A hafnium–oxygen divacancy (VHf–VO) in hafnon (HfSiO4) (in its lowest form at each charge) was studied in HSE (remark: not checked against measurements), where its ΔEf (q = 0) at a hydrostatic volume change ΔV/V0 = -1.5% equals 105 meV, its ΔEf (q = 0) at a hydrostatic volume change ΔV/V0 = +1.5% equals -164 meV, its formation energy at -2% (001) biaxial strain relative to the unstrained crystal, q = 0 equals -74 meV, its formation energy at +2% (001) biaxial strain relative to the unstrained crystal, q = 0 equals -262 meV, its E_form(ε = -1%) − E_form(ε = 0), uniaxial σ ∥ [100], q = 0, lowest-energy orientation equals -106 meV and its E_form(ε = +1%) − E_form(ε = 0), uniaxial σ ∥ [100], q = 0, lowest-energy orientation equals -157 meV. Within r²SCAN, an O atom (bonded to 3 In at 2.08 to 2.38 Å) in amorphous In2O3 (defect-free, quenched sample 4) (remark: such values missed their lab check; a learned potential made the glass) is found to have an electric quadrupole coupling constant C_Q of the O-17 nucleus of 3.95 MHz and a ηQ of 0.58. CF3O⁻ formation from gaseous CF3OCHF2 by electron-induced dipolar dissociation with loss of CHF2⁺ (parent molecule: difluoromethyl trifluoromethyl ether) was studied in PBE0-D3(BJ)//ωB97X-D3(BJ) (remark: not checked against measurements), where its thermodynamic energy threshold E_thr at 0 K equals 8.77 eV. Zinc at a substitutional site (ZnSi) in Si (neutral, 2 unpaired electrons) was studied in PBEsol (partly with r2SCAN force constants) + T-matrix and Boltzmann transport (remark: the same calculation in r2SCAN missed its lab check; leaves out scattering by the defect's spin or reorientation; rough, as its electronic state depends on the k-points), where its defect density threshold for 10% suppression of κph at T = 300 K equals 4e+18 cm⁻³ and its defect density threshold for 50% suppression of κph at T = 300 K equals 8.4e+19 cm⁻³. Br on Te's site in free-standing monolayer GaTe was studied in dielectric-dependent range-separated hybrid r2SCAN (remark: such values missed their lab check), where its charge-state transition level (+1/0) referenced to the VBM equals 1.79 eV, its charge-state transition level (+1/0) under the CBM equals 1.04 eV, its (+1/0) transition level referenced to vacuum equals -4.30 eV, its charge-state transition level (0/-1) referenced to the VBM equals 2.13 eV, its charge-state transition level (0/-1) under the CBM equals 0.71 eV and its (0/-1) transition level referenced to vacuum equals -3.96 eV. Interstitial palladium (Pd_i) diffusion in Ge (path: the lowest for long-range travel, charge 0) was studied in HSE, where its migration barrier equals 0.06 eV. The reaction C2H3O2* + H2 → AcOH + H* at a full inhibitor layer of acetic acid (bound by AcOH + OH* → C2H3O2* + H2O; 5.4 per nm²) on amorphous Al2O3 with 7.2 OH per 100 Å² of surface (1.11 nm² cell, gas at 10 Pa) was studied in transition-state theory on ωB97M-V//r2SCAN+rVV10 (remark: r2SCAN+rVV10 missed its lab check on layers' densities and losses; one patch of a glass that a learned potential made; the reference surface relaxed to a lower form; the slab has a lower form), where its Arrhenius activation energy at 250 °C, relative to the adsorbed state equals 1.53 eV, its base-10 logarithm of the unimolecular rate constant from the adsorbed state in s⁻¹ at 250 °C equals -4.5, its decadic logarithm of the reverse reaction rate constant, k in s⁻¹, at 250 °C equals 12.3, its Arrhenius activation energy for product desorption into the gas phase at 250 °C equals 0.53 eV, its log10 k_des (k_des in s⁻¹) for the gaseous product at 250 °C equals 13.0 and its log10 of the reaction probability at 250 °C equals -17.4. Within HSE06 on r2SCAN+rVV10 geometries, a vacuum-separated Hf0.5Zr0.5O2 (011) slab containing 8 cation planes and constructed from the non-centrosymmetric orthorhombic structure (space group Pca2_1) (polar axis c, Hf and Zr in alternate planes, with 1 × (O replaced by N on the positive face and O replaced by F on the negative face) per 37 Å² cell) (remark: not checked against measurements; rough, as the bare film leaves this phase) is found to have an energy change from the bare film (per pair of charges put on the faces, taking up HF and NH3 and giving off H2O, negative if favorable) of 1.861 eV. Within LAK on r2SCAN geometries, a Zn atom (bonded to 4 O; 3.54 Å from the defect) at an O vacancy holding one H (charge +1; as H on metal; the missing O was bonded to 1 In, 1 Ga and 2 Zn; nearest metals Zn at 2.0 Å, Zn at 2.0 Å, Ga at 2.2 Å, In at 2.9 Å and Zn at 3.1 Å) in amorphous 2:1:2 indium-gallium-zinc oxide (remark: such values missed their lab check; a learned potential made the glass; includes a lasting rearrangement of the glass) is found to have a ⁶⁷Zn quadrupolar coupling constant C_Q of -29.8 MHz. an adlayer of atomic Al on Al-terminated γ-TiAl(110) (1.37 nm² cell) was studied in rev-vdW-DF2, where its work function at a coverage of 17.5 per nm² equals 4.44 eV and its layer-averaged Bader charge of the adsorbates at a surface density of 17.5 nm⁻² equals -0.04 e. the [010](301) symmetrical tilt boundary in β-tin was studied in r²SCAN (remark: this method missed its lab check; r2SCAN puts another bulk phase lower; may depend on the cell's size; sensitive to the k-points), where its interfacial energy of the grain boundary equals 0.086 J m-2 and its excess volume per unit area equals -0.20 Å. Mn at the coincidence interface of Ir(111) with O-terminated α-quartz SiO2(0001) (substituting on the most open Ir site, one solute atom per 0.83 nm², matched at 13:4 surface cells, rotated by 13.9°, SiO2 strained by -0.4% and -0.4%) was studied in r²SCAN (remark: not checked against measurements; an idealized interface, with no sites tried inside the SiO2; the partner has distorted; a lower, rearranged form isn't counted), where its segregation energy relative to a substitutional site in bulk Ir (negative = favorable segregation) equals -0.75 eV. one Y atom on free-standing graphene with a single C vacancy was studied in HSE06+rVV10 on r2SCAN+rVV10 geometries (remark: not checked against measurements), where its cross-layer diffusion barrier starting at the landing site equals 5.61 eV. Bis(ethylcyclopentadienyl)ruthenium adsorbed on a full inhibitor layer of methanesulfonic acid (bound by MeSO3H + NH2* → CH3SO3* + NH3; 3.4 per nm²) on amorphous Si3N4 with 4.3 NH2 and 4.3 NH per nm² (1.16 nm² cell) was studied in r2SCAN+rVV10 (remark: not checked against measurements; one patch of a glass that a learned potential made; the slab has a lower form), where its E_ads of the molecule (negative = bound) equals -0.78 eV. adsorbed CH on Ru(0001) with preadsorbed CN at 3.9 per nm² (1.02 nm² cell) was studied in optB88-vdW//rev-vdW-DF2 (remark: the same calculation in rev-vdW-DF2 missed its lab check on clean surfaces), where its formation energy relative to CH4(g) and H2(g) equals 0.76 eV and its coverage-induced change in adsorption energy from the clean surface (positive if weaker) equals 0.28 eV. orthorhombic Ca2Pt2Cd (Immm, orthorhombic) (r2SCAN structure, axes a < b < c) was studied in LAK, where its ρ₀λ product along a (constant mean free path approximation) equals 11.6 ×10⁻¹⁶ Ω m², its (ρ₀λ)_b, constant mean free path equals 13.9 ×10⁻¹⁶ Ω m², its ρλ along the c axis at constant λ equals 21.7 ×10⁻¹⁶ Ω m² and its ρλ product (constant mean free path, from the direction-averaged conductivity) equals 14.7 ×10⁻¹⁶ Ω m². Within HSE, a ruthenium atom occupying an aluminum lattice site (RuAl) in AlN (in its lowest form at each charge) (remark: not checked against measurements) is found to have a defect relaxation volume in charge state +1 at EF = E_VBM of 3.4 Å^3, a relaxation volume of the defect with charge +1, electron chemical potential at the CBM of 10.4 Å^3, a strain derivative of the defect formation energy, dE_f/dε, for biaxial tension in the (001) plane, q = +1, EF at the VBM of -14 meV/% and a formation energy strain slope, uniaxial tension ∥ [100], q = +1, EF − E_VBM = 0 of -5 meV/%. Within r2SCAN with spin–orbit coupling + Boltzmann transport with a constant mean free path, orthorhombic NbNiB (Cmcm, orthorhombic) (r2SCAN structure, axes c < a < b) (remark: the same calculation in r2SCAN missed its lab check; the mean Hall coefficient's sign depends on the scattering that is assumed; so anisotropic that a polycrystal's value can lie far from the mean) is found to have a low-field Hall coefficient R0 for H ∥ a at T = 295 K of -1.17 ×10⁻¹⁰ m³/C, an ordinary low-field Hall coefficient RH for B ∥ b at 295 K (negative for electrons) of 3.41 ×10⁻¹⁰ m³/C, a low-field ordinary Hall coefficient RH at 295 K for B ∥ c of -2.02 ×10⁻¹⁰ m³/C and a low-field ordinary Hall constant at 295 K, averaged over field directions (positive if hole-like) of 0.073 ×10⁻¹⁰ m³/C. Within rev-vdW-DF2, CH2CNC(ads) on Ir(111) is found to have a q_ads (Bader) of -0.64 e, a work function shift on adsorption at 1 adsorbate per 1.03 nm² of -0.24 eV and a top harmonic vibrational frequency of the adsorbed species of 3055 cm-1. antipolar orthorhombic Pbca HfO2 with an aluminum cation fraction of 6.25% and a compensating oxygen-vacancy concentration of 1.56% of O sites (clamped to the polar phase's (001) plane at -2% biaxial strain, in its own lowest orientation, one quasi-random Hf30Al2O63 cell) was studied in GGA-PBEsol (remark: not checked against measurements), where its total energy relative to the ferroelectric orthorhombic (Pca2_1) film equals -22.2 meV per formula unit. Within r2SCAN ΔSCF on r2SCAN+rVV10 geometries, a surface O atom (bonded to Si, and to Hf of the adsorbate; 0.3 Å below the adsorbate-free surface's top heavy atom) beside the adsorbed product of the step O-H* + HfI4 → O-HfI3* + HI on (101)-oriented α-cristobalite SiO2 with a single-silanol surface concentration of 4.9 × 10¹⁴ cm⁻² (coverage 0.61 per nm²) (remark: its lab check passed, but had no case like this; the product may have lower forms) is found to have an O 1s BE (vs. E_vac of the adsorbate-free surface, one-point calibration to experiment) of 537.12 eV, an EB(O 1s) − EB(substrate O 1s) of -0.85 eV, an initial-state O 1s chemical shift referenced to the substrate signal of 0.03 eV and a final-state (screening) contribution to the O 1s binding energy shift from the substrate line of -0.88 eV. Within GGA-PBEsol, vacancies created by randomly removing Cu atoms in monoclinic CuAl (C2/m, monoclinic) (12.0 per 100 lattice sites, or 24% of the Cu sites) is found to have a density ρ of 4.85 g/cm3 and a volume change relative to the perfect crystal with the same number of lattice sites (uncertainty at least 0.5 percentage points) of -5.4 %. Within GGA-PBEsol, the P21/c monoclinic phase of ZrO2 with Sc dopants on 9.38% of cation sites and V co-dopants on 9.38% (stress-free, one quasi-random Zr26Sc3V3O64 cell) (remark: not checked against measurements) is found to have a mean high-frequency relative permittivity of 5.61. a pair of neutral N and Ag atoms in vacuum (lowest electronic state found, spin-unrestricted) was studied in scalar-relativistic r2SCAN, where its ⟨S²⟩ at 1 Å equals 2.00, its ⟨S²⟩ at 1.1 Å equals 2.00, its ⟨S²⟩ at 1.2 Å equals 2.01, its ⟨S²⟩ at 1.3 Å equals 2.01, its ⟨S²⟩ at 1.4 Å equals 2.01 and its ⟨S²⟩ at 1.5 Å equals 2.01.